DFT results

PBEsol predicts that Cu4AlGa2BS8 [C2] (-1.5% biaxial strain in the (001) plane, other dimensions held) (remark: doubtful: two programs disagree under PBEsol) has an energy relative to the unstrained cell of 5.758 meV/atom.
r2SCAN gives Cu2HgSnS4 [I-42m] (-4.5% uniaxial strain along [100]) an energy relative to the unstrained cell of 5.555 meV/atom and a uniaxial stress, positive in tension of -1.716 GPa.